formula  case  theory  result
gaseous VOF3⁺  doublet, cation of: trifluorooxovanadium  ωB97X-D3(BJ)  Hirshfeld atomic charge of V 1.00 e; Hirshfeld atomic charge of O 0.07 e; least positive fluorine partial atomic charge (Hirshfeld) -0.03 e; most positive Hirshfeld charge on a single F atom -0.01 e; Hirshfeld spin on V -0.03; Hirshfeld spin on O 0.96
gaseous VCl3(NCO)  name: trichloro(isocyanato)vanadium  ωB97X-D3(BJ)  Hirshfeld atomic charge of V 0.43 e; Hirshfeld atomic charge of each Cl -0.10 e; Hirshfeld charge on the isocyanato ligand -0.14 e; Hirshfeld spin on V 0.92; Hirshfeld spin population per Cl atom 0.03; Hirshfeld spin population on the isocyanato ligand 0.02
gaseous V(NH2)3⁺  doublet, cation of: triamidovanadium  ωB97X-D3(BJ)  Hirshfeld atomic charge of V 0.77 e; minimum Hirshfeld fragment charge q(NH₂) of one amido ligand 0.06 e; maximum Hirshfeld charge among the amido ligands 0.08 e; Hirshfeld spin on V 1.12; lowest spin population (Hirshfeld) on an individual amido ligand -0.06; max. Hirshfeld spin on one NH2 ligand 0.00
gaseous VOBr2⁻  triplet, anion of: dibromooxovanadium  ωB97X-D3(BJ)  Hirshfeld atomic charge of V 0.22 e; Hirshfeld atomic charge of O -0.44 e; Hirshfeld atomic charge of each Br -0.39 e; Hirshfeld spin on V 2.03; Hirshfeld spin on O -0.11; Hirshfeld spin population per Br atom 0.04
gaseous VO⁻  triplet, anion of: vanadium monoxide  ωB97X-D3(BJ)  Hirshfeld atomic charge of V -0.51 e; Hirshfeld atomic charge of O -0.49 e; Hirshfeld spin on V 2.12; Hirshfeld spin on O -0.12
gaseous V(O)Me⁺  doublet, cation of: methyloxovanadium  ωB97X-D3(BJ)  Hirshfeld atomic charge of V 1.09 e; Hirshfeld atomic charge of O -0.17 e; Hirshfeld charge of the methyl ligand 0.08 e; Hirshfeld spin on V 1.14; Hirshfeld spin on O -0.12; Hirshfeld spin population ρ_s(CH₃) -0.03
gaseous V(NEtMe)⁺  quartet, rearranged, cation of: (ethylmethylamido)vanadium  ωB97X-D3(BJ)  Hirshfeld atomic charge of V 0.73 e; Hirshfeld spin on V 3.04
gaseous VCl3(OEt)⁻  triplet, anion of: trichloro(ethoxo)vanadium  ωB97X-D3(BJ)  Hirshfeld atomic charge of V 0.29 e; Hirshfeld atomic charge of each Cl -0.33 e; ethoxide ligand charge (Hirshfeld) -0.29 e; Hirshfeld spin on V 1.81; Hirshfeld spin population per Cl atom 0.06; OEt Hirshfeld spin population 0.04